First-principles data

With DFT-PBEsol, we obtain for ZrGa2In (space group P4/mmm, tetragonal) a calculated density of 7.764 g/cm3, an average nearest-neighbor distance of 2.938 angstrom, a cell parameter a of 4.290 angstrom, a lattice constant c of 4.016 angstrom and an average nearest-neighbor distance at the 12-coordinate In site of 2.970 angstrom.
Calculations on FrRuCl6 (space group R-3) with DFT-PBEsol (remark: not the ground state; doubtful) yield a calculated density of 3.970 g/cm3.
In experiments on CdGeP2 (chalcopyrite, I-42d), the density is 4.48 g/cm³. Calculations on CdGeP2 (space group P-4m2, tetragonal) with DFT-r2SCAN yield a calculated density of 4.559 g/cm3, an average nearest-neighbor distance of 2.410 angstrom, a cell parameter a of 3.888 angstrom, a lattice constant c of 5.952 angstrom and an average nearest-neighbor distance at the 4-coordinate Cd site of 2.531 angstrom.
With DFT-PBEsol, we obtain for Lu2SbTe (space group P4/mmm) a calculated density of 9.313 g/cm3, an average nearest-neighbor distance of 2.984 angstrom, a cell parameter a of 4.231 angstrom, a lattice constant c of 5.969 angstrom and an average nearest-neighbor distance at the 6-coordinate Lu site of 2.989 angstrom.
With DFT-r2SCAN, we obtain for Cd3HgZn3Se7 (space group R3m, rhombohedral) a calculated density of 5.817 g/cm3, an average nearest-neighbor distance of 2.535 angstrom, a cell parameter a of 4.186 angstrom, a lattice constant c of 72.63 angstrom and an average nearest-neighbor distance at the 4-coordinate Se site of 2.576 angstrom.
Calculations on Ba2CuAgN (space group P4/mmm) with DFT-r2SCAN yield a calculated density of 6.159 g/cm3, an average nearest-neighbor distance of 2.586 angstrom, a cell parameter a of 5.767 angstrom and a lattice constant c of 3.730 angstrom.
Calculations on KNa3S2 (space group P-4m2, tetragonal) with DFT-r2SCAN yield a calculated density of 1.849 g/cm3, an average nearest-neighbor distance of 2.904 angstrom, a cell parameter a of 4.787 angstrom, a lattice constant c of 6.749 angstrom and an average nearest-neighbor distance at the 8-coordinate S site of 2.930 angstrom.
With DFT-r2SCAN, we obtain for HfTiMnAu (space group P4mm, tetragonal) a calculated density of 12.28 g/cm3, an average nearest-neighbor distance of 2.663 angstrom, a cell parameter a of 3.090 angstrom, a lattice constant c of 6.776 angstrom and an average nearest-neighbor distance at the 14-coordinate Au site of 3.027 angstrom.
Calculations on LaPtBi2 (space group P4/nmm, tetragonal) with DFT-r2SCAN yield a calculated density of 11.27 g/cm3, an average nearest-neighbor distance of 3.068 angstrom, a cell parameter a of 4.749 angstrom, a lattice constant c of 9.825 angstrom and an average nearest-neighbor distance at the 4-coordinate Pt site of 2.817 angstrom.
With DFT-r2SCAN, we obtain for La2Zn2Al4SiGe (space group Amm2, orthorhombic) a calculated density of 5.216 g/cm3, an average nearest-neighbor distance of 2.648 angstrom, a cell parameter a of 6.014 angstrom, a b lattice parameter of 6.015 angstrom, a lattice constant c of 10.86 angstrom and an average nearest-neighbor distance around Si (CN = 5) of 2.577 angstrom.
With DFT-r2SCAN, we obtain for SnSiO3 (space group R-3, rhombohedral) a calculated density of 4.633 g/cm3, an average nearest-neighbor distance of 1.848 angstrom, a cell parameter a of 4.704 angstrom, a lattice constant c of 21.86 angstrom and an average nearest-neighbor distance at the 3-coordinate Sn site of 2.129 angstrom.
Calculations on CrNiAuPd (space group Pmmm, orthorhombic) with DFT-PBEsol yield a calculated density of 12.49 g/cm3, an average nearest-neighbor distance of 2.658 angstrom, an average nearest-neighbor distance around Au (CN = 12) of 2.690 angstrom and an average nearest-neighbor distance around Ni (CN = 12) of 2.690 angstrom.
With DFT-r2SCAN, we obtain for Ni2In (space group Fd-3m, cubic) a calculated density of 9.475 g/cm3, an average nearest-neighbor distance of 2.572 angstrom, a cell parameter a of 6.879 angstrom and an average nearest-neighbor distance at the 6-coordinate Ni site of 2.432 angstrom.
Calculations on KNaCa2Br6 (space group R3) with DFT-HSE06 yield a calculated density of 3.053 g/cm3, an average nearest-neighbor distance of 2.939 angstrom, a cell parameter a of 7.648 angstrom, a lattice constant c of 20.02 angstrom and an average nearest-neighbor distance at the 6-coordinate Ca site of 2.914 angstrom.
Calculations on Cd3Zn2STe4 (space group R3m) with DFT-r2SCAN yield a calculated density of 5.511 g/cm3, an average nearest-neighbor distance of 2.630 angstrom, a cell parameter a of 4.410 angstrom, a lattice constant c of 54.23 angstrom and an average nearest-neighbor distance at the 4-coordinate Zn site of 2.633 angstrom.
Calculations on SrPdGa3 (space group I4mm) with DFT-r2SCAN yield a calculated density of 6.552 g/cm3, an average nearest-neighbor distance of 2.686 angstrom, a cell parameter a of 4.359 angstrom, a lattice constant c of 10.75 angstrom and a mean first-shell distance at the Ga site of 2.796 angstrom.
With DFT-r2SCAN, we obtain for Cs2Rb2CdP2 (space group R-3m) a calculated density of 3.348 g/cm3, an average nearest-neighbor distance of 3.079 angstrom, a cell parameter a of 6.029 angstrom, a lattice constant c of 28.89 angstrom and an average nearest-neighbor distance at the 9-coordinate Rb site of 3.823 angstrom.
Calculations on Sr2CP2BrI (space group Cm, monoclinic) with DFT-r2SCAN yield a calculated density of 3.378 g/cm3, an average nearest-neighbor distance of 2.447 angstrom, a cell parameter a of 8.844 angstrom, a b lattice parameter of 5.259 angstrom, a lattice constant c of 9.919 angstrom and a β (conventional cell) of 103.6 °.
When CaO2 (I4/mmm) is measured, the density is 3.23 g/cm³. Calculations on CaO2 (space group Cmcm, orthorhombic) with DFT-PBEsol yield a calculated density of 2.880 g/cm3, an average nearest-neighbor distance of 1.777 angstrom, a cell parameter a of 4.516 angstrom, a b lattice parameter of 8.113 angstrom, a lattice constant c of 4.538 angstrom and an average nearest-neighbor distance at the 8-coordinate Ca site of 2.379 angstrom.
Calculations on EuIrGe2 (space group R-3m, rhombohedral) with DFT-PBEsol yield a calculated density of 10.64 g/cm3, an average nearest-neighbor distance of 2.643 angstrom, a cell parameter a of 4.164 angstrom, a lattice constant c of 15.26 angstrom and an average nearest-neighbor distance at the 6-coordinate Eu site of 2.970 angstrom.
Calculations on Ag5PdSn2 (space group I4/mmm, tetragonal) with DFT-r2SCAN yield a calculated density of 10.03 g/cm3, an average nearest-neighbor distance of 2.915 angstrom, a cell parameter a of 5.829 angstrom, a lattice constant c of 8.602 angstrom, an average nearest-neighbor distance around Pd (CN = 12) of 2.957 angstrom and an average nearest-neighbor distance around Ag (CN = 12) of 2.957 angstrom.
Experiment gives TaAl3 (I4/mmm) a density of 7.02 g/cm³ (298 K). With DFT-r2SCAN, we obtain for TaAl3 (space group P6_3/mmc, hexagonal) a calculated density of 6.890 g/cm3, an average nearest-neighbor distance of 2.775 angstrom, a cell parameter a of 5.579 angstrom, a lattice constant c of 4.683 angstrom and an average nearest-neighbor distance at the 12-coordinate Ta site of 2.819 angstrom.
With DFT-HSE06, we obtain for Sr2STe (space group P4/mmm, tetragonal) a calculated density of 4.229 g/cm3, an average nearest-neighbor distance of 3.203 angstrom, a cell parameter a of 4.530 angstrom, a lattice constant c of 6.409 angstrom and an average nearest-neighbor distance at the 6-coordinate Sr site of 3.203 angstrom.
With DFT-r2SCAN, we obtain for HfTiTaSn (space group P4mm) a calculated density of 11.25 g/cm3, an average nearest-neighbor distance of 2.899 angstrom, a cell parameter a of 3.502 angstrom, a lattice constant c of 6.331 angstrom and an average nearest-neighbor distance at the 14-coordinate Ta site of 3.109 angstrom.